Simulation summary

Y₂Pd₄GaGe₃ (space group P4̄m2, no. 115) | r2SCAN meta-GGA | electrons per atom (filled shells, Y 4d): 2.0 | band centre from the Fermi level (filled shells, Y 4d): -2.43 eV | electrons per atom (filled shells, Pd 4d): 9.2 | band centre from the Fermi level (filled shells, Pd 4d): -3.80 eV | electrons per atom (filled shells, Ga 4s): 1.1 | band centre from the Fermi level (filled shells, Ga 4s): -6.89 eV
RhVSe4 (space group Cm) | r2SCAN+rVV10 | electrons per atom (filled shells, Rh 4d): 7.9 | band centre from the Fermi level (filled shells, Rh 4d): -3.36 eV | electrons per atom (filled shells, V 3d): 3.8 | band centre from the Fermi level (filled shells, V 3d): -2.65 eV | electrons per atom (filled shells, Se 4p): 4.3 | band centre from the Fermi level (filled shells, Se 4p): -3.51 eV
Tl₂UCl₅F (space group Cm, no. 8) | r2SCAN+rVV10 | electrons per atom (filled shells, Tl 6s): 2.0 | band centre from the valence band top (filled shells, Tl 6s): -4.70 eV | electrons per atom (filled shells, Tl 6p): 0.5 | band centre from the valence band top (filled shells, Tl 6p): -3.95 eV | electrons per atom (filled shells, U 6d): 1.6 | band centre from the valence band top (filled shells, U 6d): -4.68 eV
FeIr₄Ga₃ (space group P4/mmm, no. 123) | r2SCAN meta-GGA | electrons per atom (filled shells, Ga 4p): 2.3 | band centre from the Fermi level (filled shells, Ga 4p): -5.62 eV
Pd2AgBi (space group P4/mmm) | r2SCAN meta-GGA | electrons per atom (filled shells, Pd 4d): 9.4 | band centre from the Fermi level (filled shells, Pd 4d): -2.57 eV | electrons per atom (filled shells, Ag 4d): 9.8 | band centre from the Fermi level (filled shells, Ag 4d): -4.52 eV | electrons per atom (filled shells, Bi 6s): 1.8 | band centre from the Fermi level (filled shells, Bi 6s): -10.81 eV
Ru₂GaGe (space group Fm3̄m, no. 225) | r2SCAN meta-GGA | electrons per atom (filled shells, Ru 4d): 7.5 | band centre from the Fermi level (filled shells, Ru 4d): -2.29 eV | electrons per atom (filled shells, Ga 4s): 1.0 | band centre from the Fermi level (filled shells, Ga 4s): -7.60 eV | electrons per atom (filled shells, Ga 4p): 2.0 | band centre from the Fermi level (filled shells, Ga 4p): -4.35 eV
HfTiPdAg (space group P4mm, no. 99) | r2SCAN meta-GGA | electrons per atom (filled shells, Hf 5d): 3.1 | band centre from the Fermi level (filled shells, Hf 5d): -1.89 eV | electrons per atom (filled shells, Ti 3d): 2.9 | band centre from the Fermi level (filled shells, Ti 3d): -1.16 eV | electrons per atom (filled shells, Pd 4d): 9.3 | band centre from the Fermi level (filled shells, Pd 4d): -3.35 eV
Cr2Pd9Bi (space group P4/mmm) | r2SCAN meta-GGA | electrons per atom (filled shells, Bi 6p): 2.9 | band centre from the Fermi level (filled shells, Bi 6p): -4.67 eV
EuBi₃O₄Cl₄ (space group Pmm2, no. 25) | r2SCAN+rVV10 | electrons per atom (filled shells, Bi 6p): 1.3 | band centre from the valence band top (filled shells, Bi 6p): -3.37 eV | electrons per atom (filled shells, O 2p): 4.9 | band centre from the valence band top (filled shells, O 2p): -2.41 eV | electrons per atom (filled shells, Cl 3p): 5.5 | band centre from the valence band top (filled shells, Cl 3p): -1.74 eV
La₃Co₇C₂ (space group R3̄m, no. 166) | r2SCAN meta-GGA | electrons per atom (filled shells, La 5d): 2.6 | band centre from the Fermi level (filled shells, La 5d): -2.54 eV | electrons per atom (filled shells, La 4f): 0.3 | band centre from the Fermi level (filled shells, La 4f): -1.53 eV | electrons per atom (filled shells, Co 3d): 7.8 | band centre from the Fermi level (filled shells, Co 3d): -1.71 eV
LaScTe₂ (space group R3̄m, no. 166) | r2SCAN+rVV10 | electrons per atom (filled shells, La 5d): 2.3 | electrons per atom (filled shells, La 4f): 0.2 | band centre from the Fermi level (filled shells, La 4f): -1.96 eV | electrons per atom (filled shells, Sc 3d): 1.9 | band centre from the Fermi level (filled shells, Sc 3d): -2.75 eV | electrons per atom (filled shells, Te 5s): 1.6
LaHfCu₁₀ (space group Pmmm, no. 47) | r2SCAN meta-GGA | electrons per atom (filled shells, Cu 3d): 9.7 | band centre from the Fermi level (filled shells, Cu 3d): -3.28 eV
La₈PdAs₃Te₄ (space group R3̄m, no. 166) | r2SCAN+rVV10 | electrons per atom (filled shells, La 5d): 2.0 | electrons per atom (filled shells, La 4f): 0.2 | band centre from the Fermi level (filled shells, La 4f): -2.27 eV | electrons per atom (filled shells, Pd 4d): 9.2 | band centre from the Fermi level (filled shells, Pd 4d): -3.41 eV | electrons per atom (filled shells, As 4s): 1.5
La₃Co₂ScO₉ (space group P3̄m1, no. 164) | r2SCAN+U | electrons per atom (filled shells, Sc 3d): 1.3 | band centre from the valence band top (filled shells, Sc 3d): -3.25 eV | electrons per atom (filled shells, O 2p): 4.9 | band centre from the valence band top (filled shells, O 2p): -2.56 eV
Ra₂YbSbO₆ (space group Fm3̄m, no. 225) | r2SCAN meta-GGA | electrons per atom (filled shells, Yb 5d): 1.4 | band centre from the valence band top (filled shells, Yb 5d): -3.06 eV | electrons per atom (filled shells, Yb 4f): 13 | band centre from the valence band top (filled shells, Yb 4f): -1.37 eV | electrons per atom (filled shells, Sb 5s): 0.7 | band centre from the valence band top (filled shells, Sb 5s): -7.61 eV
SrAu₂In₅ (space group Immm, no. 71) | r2SCAN meta-GGA | electrons per atom (filled shells, Au 5d): 9.6 | band centre from the Fermi level (filled shells, Au 5d): -5.24 eV | electrons per atom (filled shells, In 5s): 1.2 | band centre from the Fermi level (filled shells, In 5s): -5.63 eV | electrons per atom (filled shells, In 5p): 2.2 | band centre from the Fermi level (filled shells, In 5p): -3.54 eV
Bi₂Te₇Cl₈ (space group P1̄, no. 2) | r2SCAN+rVV10 | electrons per atom (filled shells, Bi 6s): 2.0 | band centre from the valence band top (filled shells, Bi 6s): -10.45 eV | electrons per atom (filled shells, Bi 6p): 1.8 | electrons per atom (filled shells, Te 5s): 1.9 | band centre from the valence band top (filled shells, Te 5s): -11.22 eV | electrons per atom (filled shells, Te 5p): 3.8
La6GeAs3P2 (space group C2/m) | r2SCAN+rVV10 | electrons per atom (filled shells, La 5d): 1.9 | electrons per atom (filled shells, La 4f): 0.2 | band centre from the Fermi level (filled shells, La 4f): -1.06 eV | electrons per atom (filled shells, Ge 4s): 1.5 | band centre from the Fermi level (filled shells, Ge 4s): -7.08 eV | electrons per atom (filled shells, Ge 4p): 3.0
Ba₅Sn₂P₆ (space group Pbam, no. 55) | r2SCAN+rVV10 | electrons per atom (filled shells, Ba 5p): 6.0 | band centre from the valence band top (filled shells, Ba 5p): -13.06 eV | electrons per atom (filled shells, Sn 5s): 1.3 | band centre from the valence band top (filled shells, Sn 5s): -7.99 eV | electrons per atom (filled shells, Sn 5p): 2.4 | electrons per atom (filled shells, P 3p): 4.4
Ni₅GaS (space group P4/mmm, no. 123) | r2SCAN meta-GGA | electrons per atom (filled shells, S 3p): 4.6 | band centre from the Fermi level (filled shells, S 3p): -7.36 eV
YMgRh4In2 (space group P4/mmm) | r2SCAN meta-GGA | electrons per atom (filled shells, In 5p): 2.2 | band centre from the Fermi level (filled shells, In 5p): -3.14 eV
La₂Ag₃ZnIn₄ (space group P4̄m2, no. 115) | r2SCAN meta-GGA | electrons per atom (filled shells, La 5d): 2.1 | band centre from the Fermi level (filled shells, La 5d): -1.81 eV | electrons per atom (filled shells, La 4f): 0.1 | band centre from the Fermi level (filled shells, La 4f): -1.28 eV | electrons per atom (filled shells, Ag 4d): 9.7 | band centre from the Fermi level (filled shells, Ag 4d): -5.17 eV
C15 ScIr2 (space group Fd-3m) | r2SCAN meta-GGA | electrons per atom (filled shells, Sc 3d): 1.8 | band centre from the Fermi level (filled shells, Sc 3d): -2.61 eV | electrons per atom (filled shells, Ir 5d): 8.0 | band centre from the Fermi level (filled shells, Ir 5d): -3.34 eV
Ca₃Pd₂Pt₇ (space group R3̄m, no. 166) | r2SCAN meta-GGA | electrons per atom (filled shells, Pd 4d): 9.4 | band centre from the Fermi level (filled shells, Pd 4d): -2.62 eV | electrons per atom (filled shells, Pt 5d): 9.1 | band centre from the Fermi level (filled shells, Pt 5d): -3.35 eV